Calculations on interstitial O in β-Si3N4 (space group P63/m) (charge 0) with r²SCAN (remark: such values missed their lab check) yield a N 1s XPS binding energy shift from the pristine host (initial-state approximation, one atom 1.5 Å away from the defect center) of 2.45 eV, an initial-state N 1s core-level shift (CLS) in binding energy vs. pristine bulk, mean over 2 atoms 2.5 Å from the defect centre of -0.27 eV, an initial-state N 1s core-level shift (CLS) in binding energy vs. pristine bulk, mean over 3 atoms 2.8 Å from the defect centre of 0.05 eV, a N 1s XPS binding energy shift from the pristine host (initial-state approximation, one atom 3.1 Å away from the defect center) of -0.02 eV and an initial-state N 1s core-level shift (CLS) in binding energy vs. pristine bulk, mean over 2 atoms 3.3 Å from the defect centre of 0.18 eV.

Calculations on the complex formed by gallium at the aluminum position and interstitial hydrogen (Ga_Al–H_i) in wurtzite aluminium nitride (charge state +1) with r²SCAN (remark: such values missed their lab check) yield a N 1s XPS binding energy shift from the pristine host (initial-state approximation, one atom 1.0 Å away from the defect center) of 1.44 eV, an initial-state N 1s core-level shift (CLS) in binding energy vs. pristine bulk, mean over 2 atoms 2.4 Å from the defect centre of 0.61 eV, a N 1s XPS binding energy shift from the pristine host (initial-state approximation, one atom 2.7 Å away from the defect center) of 0.63 eV, a N 1s XPS binding energy shift from the pristine host (initial-state approximation, one atom 2.8 Å away from the defect center) of 0.53 eV, a N 1s XPS binding energy shift from the pristine host (initial-state approximation, one atom 3.4 Å away from the defect center) of 0.63 eV and a N 1s XPS binding energy shift from the pristine host (initial-state approximation, one atom 3.5 Å away from the defect center) of 0.62 eV.

Calculations on the complex formed by phosphorus at the nitrogen position and interstitial fluorine (P_N–F_i) in alpha-gallium mononitride (charge state +3) with r²SCAN (remark: such values missed their lab check) yield a N 1s XPS binding energy shift from the pristine host (initial-state approximation, one atom 2.2 Å away from the defect center) of 2.22 eV, a N 1s XPS binding energy shift from the pristine host (initial-state approximation, one atom 2.9 Å away from the defect center) of 1.51 eV, a N 1s XPS binding energy shift from the pristine host (initial-state approximation, one atom 3.0 Å away from the defect center) of 0.94 eV, a N 1s XPS binding energy shift from the pristine host (initial-state approximation, one atom 3.3 Å away from the defect center) of 1.19 eV, a N 1s XPS binding energy shift from the pristine host (initial-state approximation, one atom 3.4 Å away from the defect center) of 1.00 eV and a N 1s XPS binding energy shift from the pristine host (initial-state approximation, one atom 3.6 Å away from the defect center) of 1.21 eV.

With r²SCAN, we obtain for the complex formed by a nitrogen antisite on the oxygen site and an oxygen antisite on the nitrogen site (N_O–O_N) in sinoite (disilicon dinitride oxide) (charge state 0) (remark: such values missed their lab check) a N 1s XPS binding energy shift from the pristine host (initial-state approximation, one atom 3.2 Å away from the defect center) of -0.48 eV, a N 1s XPS binding energy shift from the pristine host (initial-state approximation, one atom 3.5 Å away from the defect center) of 0.29 eV, a N 1s XPS binding energy shift from the pristine host (initial-state approximation, one atom 3.7 Å away from the defect center) of 0.27 eV, an O 1s XPS binding energy shift from the pristine host (initial-state approximation, one atom 3.9 Å away from the defect center) of 0.42 eV, a N 1s XPS binding energy shift from the pristine host (initial-state approximation, one atom 3.9 Å away from the defect center) of 0.37 eV and a N 1s XPS binding energy shift from the pristine host (initial-state approximation, one atom 4.1 Å away from the defect center) of -0.42 eV.

Calculations on carbon at the nitrogen position (C_N) in cubic boron nitride (charge state +1) with r²SCAN (remark: such values missed their lab check) yield an initial-state N 1s core-level binding-energy shift relative to the perfect crystal (single atom 2.5 Å from the defect center, lower value of the 2 inequivalent sites at that distance) of 0.68 eV, a mean N 1s BE shift vs. defect-free bulk in the initial-state approximation (2 atoms 2.5 Å from the defect centre, higher-valued of 2 groups at this distance) of 0.77 eV, an initial-state N 1s core-level binding energy shift relative to the pristine crystal, averaged over 6 atoms at 2.6 Å from the defect center (lower value of 2 inequivalent site types at that distance) of 0.42 eV, a mean N 1s BE shift vs. defect-free bulk in the initial-state approximation (2 atoms 2.6 Å from the defect centre, higher-valued of 2 groups at this distance) of 1.04 eV and a N 1s XPS binding energy shift from the pristine host (initial-state approximation, one atom 2.7 Å away from the defect center) of 0.98 eV.